First-principles data

## Co (space group P63/mmc), free-standing 1.05 nm diameter [0001] nanowire, 33 atoms per repeat
r2SCAN on rescaled PBEsol geometries results
remark: a lower magnetic state may have been missed
largest atomic moment, m_max: 2.19 μ_B
algebraically smallest magnetic moment on any atom (largest moment defined as positive): 1.76 μ_B
sum of local magnetic moments per 33-atom cell: 62.73 μ_B

## ruthenium aluminide (RuAl) (space group Pm-3m, #221), freestanding 0.81-nm-diameter nanowire oriented along the [111] direction, 20 atoms per unit cell, composition Al₁₀Ru₁₀
r²SCAN results
remark: magnetic here, unlike the bulk, perhaps spuriously; functionals differ widely on its moments; another spin state competes
largest atomic moment, m_max: 0.58 μ_B
algebraically smallest magnetic moment on any atom (largest moment defined as positive): -0.57 μ_B
sum of local magnetic moments per 20-atom cell: 0.51 μ_B

## cobalt monosilicide (CoSi) (space group P2₁3, #198), freestanding 1-nm-diameter nanowire oriented along the [110] direction, 46 atoms per unit cell, composition Co₂₃Si₂₃
RPBE on rescaled r2SCAN geometries results
remark: a lower magnetic state may have been missed
largest atomic moment, m_max: 1.30 μ_B
algebraically smallest magnetic moment on any atom (largest moment defined as positive): -0.50 μ_B
sum of local magnetic moments per 46-atom cell: 7.88 μ_B

## osmium (Os) (space group P6₃/mmc, #194), isolated 3.09 nm thick (10-10) slab, atomic layers: 26, termination: Os (both surfaces), as-cut outer layer spacing: 0.79 Å
r²SCAN results
remark: magnetic here, unlike the bulk, perhaps spuriously; functionals differ widely on its moments
largest atomic moment, m_max: 0.36 μ_B
algebraically smallest magnetic moment on any atom (largest moment defined as positive): -0.06 μ_B
sum of local magnetic moments per 26-atom cell: 0.62 μ_B

## TaN (space group P-6m2), free-standing 1.14 nm diameter [2-1-10] nanowire, 28 atoms per repeat, as Ta14N14
RPBE on rescaled r2SCAN geometries results
largest atomic moment, m_max: 0.44 μ_B
algebraically smallest magnetic moment on any atom (largest moment defined as positive): -0.36 μ_B
sum of local magnetic moments per 28-atom cell: 0.13 μ_B

## ruthenium (Ru) (space group P6₃/mmc, #194), freestanding 1.22-nm-diameter nanowire oriented along the [0001] direction, 37 atoms/cell
RPBE on rescaled r2SCAN geometries results
remark: functionals differ widely on its moments
largest atomic moment, m_max: 0.81 μ_B
algebraically smallest magnetic moment on any atom (largest moment defined as positive): -0.80 μ_B
sum of local magnetic moments per 37-atom cell: 1.34 μ_B

## Rh (space group Fm-3m), free-standing 2.29 nm thick (110) film, 17 atomic layers
RPBE on rescaled r2SCAN geometries results
remark: functionals differ widely on its moments
largest atomic moment, m_max: 0.00 μ_B

## tantalum (Ta) (space group Im-3m, #229), freestanding 0.63-nm-diameter nanowire oriented along the [110] direction, 8 atoms/cell
r²SCAN results
remark: magnetic here, unlike the bulk, perhaps spuriously; functionals differ widely on its moments; its moments gain little, and may vanish with more k-points
largest atomic moment, m_max: 0.18 μ_B
algebraically smallest magnetic moment on any atom (largest moment defined as positive): -0.08 μ_B
sum of local magnetic moments per 8-atom cell: 0.25 μ_B

## tantalum phosphide (TaP) (space group I4₁md, #109), freestanding 1.2-nm-diameter nanowire oriented along the [100] direction, 24 atoms per unit cell, composition Ta₁₂P₁₂
PBEsol on rescaled r2SCAN geometries results
remark: functionals differ widely on its moments; another spin state competes
largest atomic moment, m_max: 0.17 μ_B
algebraically smallest magnetic moment on any atom (largest moment defined as positive): -0.11 μ_B
sum of local magnetic moments per 24-atom cell: 0.09 μ_B